DFT results

r2SCAN + SOC predicts that monoclinic C8H7ClFNO (space group No. 9) has a VB spin splitting of 0.00 meV and a spin splitting ΔCB of 0.00 meV.

r2SCAN + SOC gives orthorhombic CaAl2Se2S2 (space group No. 66) a VB spin splitting of 0.00 meV, a valence-band spin-splitting constant of 0.00 eV Å, a spin splitting ΔCB of 0.00 meV and a conduction-band spin-splitting coefficient α of 0.00 eV Å.

r2SCAN + SOC predicts that trigonal BaMgBe2(BO3)2F2 (space group No. 165) has a VB spin splitting of 0.00 meV, a valence-band spin-splitting constant of 0.00 eV Å, a spin splitting ΔCB of 0.00 meV and a conduction-band spin-splitting coefficient α of 0.00 eV Å.

r2SCAN + SOC gives orthorhombic Ba3H5Br (space group No. 63) a VB spin splitting of 0.00 meV, a valence-band spin-splitting constant of 0.00 eV Å, a spin splitting ΔCB of 0.00 meV and a conduction-band spin-splitting coefficient α of 0.00 eV Å.

r2SCAN + SOC predicts that C11H8O3 (space group P-1) has a VB spin splitting of 0.00 meV, a valence-band spin-splitting constant of 0.00 eV Å, a spin splitting ΔCB of 0.00 meV and a conduction-band spin-splitting coefficient α of 0.00 eV Å.

r2SCAN + SOC gives monoclinic SrCaSn(PO4)2 (space group No. 11) a VB spin splitting of 0.00 meV, a valence-band spin-splitting constant of 0.00 eV Å, a spin splitting ΔCB of 0.00 meV and a conduction-band spin-splitting coefficient α of 0.00 eV Å.

r2SCAN + SOC gives monoclinic C14H13AgClN5O4 (space group No. 11) a VB spin splitting of 0.00 meV, a valence-band spin-splitting constant of 0.00 eV Å, a spin splitting ΔCB of 0.00 meV and a conduction-band spin-splitting coefficient α of 0.00 eV Å.

r2SCAN + SOC predicts that orthorhombic NaGe2N3 (space group No. 36) has a VB spin splitting of 5 meV and a spin splitting ΔCB of 0.00 meV.

r2SCAN + SOC gives triclinic La10Bi8O27 (space group No. 1) a VB spin splitting of 23 meV, a valence-band spin-splitting constant of 0.35 eV Å, a spin splitting ΔCB of 96 meV and a conduction-band spin-splitting coefficient α of 0.90 eV Å.

r2SCAN + SOC predicts that monoclinic Ta(NH3)3F5 (space group No. 14) has a VB spin splitting of 0.00 meV, a valence-band spin-splitting constant of 0.00 eV Å, a spin splitting ΔCB of 0.00 meV and a conduction-band spin-splitting coefficient α of 0.00 eV Å.

r2SCAN + SOC gives monoclinic MgZn2TeO6 (space group No. 15) a VB spin splitting of 0.00 meV, a valence-band spin-splitting constant of 0.00 eV Å, a spin splitting ΔCB of 0.00 meV and a conduction-band spin-splitting coefficient α of 0.00 eV Å.

r2SCAN + SOC gives hexagonal K3ScGe2O7 (space group No. 194) a VB spin splitting of 0.00 meV, a valence-band spin-splitting constant of 0.00 eV Å, a spin splitting ΔCB of 0.00 meV and a conduction-band spin-splitting coefficient α of 0.00 eV Å.

r2SCAN + SOC gives triclinic C14H10O2N2Cl2 (space group No. 2) a VB spin splitting of 0.00 meV, a valence-band spin-splitting constant of 0.00 eV Å, a spin splitting ΔCB of 0.00 meV and a conduction-band spin-splitting coefficient α of 0.00 eV Å.

r2SCAN + SOC gives orthorhombic Bi3GaSe6 (space group No. 36) a VB spin splitting of 0.00 meV, a valence-band spin-splitting constant of 0.10 eV Å and a spin splitting ΔCB of 610 meV.

r2SCAN + SOC predicts that monoclinic C7H14O6 (space group No. 5) has a VB spin splitting of 0.00 meV and a spin splitting ΔCB of 0.00 meV.

r2SCAN + SOC predicts that orthorhombic NaGe3P3 (space group No. 26) has a VB spin splitting of 0.00 meV and a spin splitting ΔCB of 0.00 meV.